Computed values

Q: What does PET-MAD-S 1.6 (machine-learned potential) give for Hf2SrBaO6 in P4/mmm?
A: The B0 is 164 GPa.

Q: What does DFT (r2SCAN) give for Ru4Pt2NiAl7 in P4mm (+1.2% uniaxial strain along [110])?
A: The cell volume per atom is 13.4 Å³/atom.

Q: What does PET-OMat-S (machine-learned potential) give for WTiO5 in Pm (under an applied pressure of 5 GPa)?
A: The cell volume per atom is 12.0 Å³/atom.

Q: What does DFT-PBE give for Sr2KAsI2 in P-6m2 (keeping the RbSr2AsI2 lattice) (remark: without LO-TO splitting)?
A: The highest Γ-point phonon frequency is 166 cm⁻¹.